At the rev-vdW-DF2 level, a sheet of ZrSe2 (P63mc) (3 layers) (remark: doubtful: the gap is so narrow that the bands may be inverted) shows a harmonic average of the effective mass of holes over crystal directions of 0.176 m_0. At the hybrid DFT (HSE06) level, a CuLaO3(010) slab (Pbcm) (thickness t = 6.3 Å) shows a computed E_g^dir of 2.508 eV. According to hybrid DFT (HSE06), AuTa4C3 (P63/mmc) has a near-Fermi-level density of states (DOS, window half-width ≈ 0.4 eV) of 0.325 states/eV per atom, a shear modulus (VRH average) of 130.6 GPa, a polycrystalline Young's modulus (Hill) of 338.0 GPa, a single-crystal elastic constant C11 of 500.9 GPa, a single-crystal elastic constant C12 of 167.4 GPa and a single-crystal elastic constant C13 of 177.0 GPa. At the TASK level, Ni3Ge2 (R-3m) shows a near-Fermi-level density of states (DOS, window half-width ≈ 0.2 eV) of 0.533 states/eV per atom. At the PET-OMAD-S+D3(BJ) (machine-learned potential) level, Cd3MgSeTe3 (Pm) shows a polycrystalline shear wave velocity of 1.475 km/s and an elastic Debye temperature θ_D of 157.5 K. According to rMS-RPBEl, the neutral point defect Va_Sb (site 3 of 3) in PdRh3Ba2Sb4 (P-4m2) (pure-element reservoirs, 30-atom supercell) (remark: doubtful: it includes the strain energy of another functional's geometry) has a formation energy E_f of 2.5 eV. According to r²SCAN+rVV10, a 2D form of TcNa2I6 (R-3) (3-layer stack) has a computed band gap of 0.0 eV. According to r²SCAN+SOC, the point defect Sc_Ti (site 2 of 2) in Ti3Zr2C5 (Immm) (1/15 substitution) has a near-Fermi-level density of states (DOS, window half-width ≈ 0.4 eV) of 0.151 states/eV per atom. According to DFT (r2SCAN), the point defect Cd_Ti in Ti2CaO4 (Cmcm) (1/12 substitution) has a near-Fermi-level density of states (DOS, window half-width ≈ 0.4 eV) of 0.392 states/eV per atom. At the DFT (r2SCAN) level, Co substituting for Ru (site 1 of 2) in Ca2Ru2O7 (Imma) (1 in 8) shows a near-Fermi-level density of states (DOS, window half-width ≈ 0.4 eV) of 0.263 states/eV per atom, a spin polarization ratio near the Fermi energy of 34.91 % and a largest local spin magnetic moment μ_spin of 1.711 Bohr magnetons. According to hybrid DFT (HSE06), a Cd2KRbAs2(11-20) slab (P-3m1) (thickness t = 4.5 Å) has a computed E_g^dir of 1.820 eV. At the r²SCAN+D3(BJ) level, the neutral point defect Va_Li (6-fold site) in RhCuLi2O4 (P2/m) (simulation box of 32 atoms) (remark: doubtful: the cells may be in different spin or electronic states, so their differences needn't come from the stated change) shows a near-Fermi-level density of states (DOS, window half-width ≈ 0.4 eV) of 0.318 states/eV per atom and a spin polarization ratio near the Fermi energy of -72.77 %.